Simulation summary

NiO2 [Fm-3m] | PET-MAD-S 1.6 (machine-learned potential) (remark: doubtful: it includes the strain energy of another functional's geometry) | ΔE relative to P$\bar{3}$m1 501.7 meV/atom
In$_{2}$Cu$_{3}$ [No. 64] | BEEF-vdW (remark: doubtful: it includes the strain energy of another functional's geometry) | ΔE relative to P$\bar{3}$m1 -0.17 meV/atom
Sn$_{2}$Ir$_{2}$Mg [No. 129] | HSE06 | ΔE relative to P$\bar{3}$m1 203.7 meV/atom
Sc$_{2}$CI$_{2}$ [No. 166], R$\bar{3}$m starting geometry | rev-vdW-DF2 | ΔE relative to P$\bar{3}$m1 0.65 meV/atom
CuMg$_{2}$ [No. 123] | AM05 (remark: doubtful: it includes the strain energy of another functional's geometry) | ΔE relative to P$\bar{3}$m1 -50.68 meV/atom
Pb$_{2}$AuPt [No. 51] | WC (remark: doubtful: it includes the strain energy of another functional's geometry) | ΔE relative to P$\bar{3}$m1 41.39 meV/atom